Computed values

Task: estimate the LAK on r²SCAN geometries result for an O atom (bonded to 3 In and 1 Zn; 2.94 Å from the defect) at an O vacancy (charge 0; the missing O was bonded to 1 In, 1 Ga and 2 Zn; nearest metals In at 1.7 Å, Ga at 1.7 Å, Zn at 2.4 Å, Zn at 2.8 Å and In at 3.6 Å) in a-InGaZnO$_{4}$ (remark: such values missed their lab check; a learned potential made the glass).
Answer: C_Q(¹⁷O) 1.25 MHz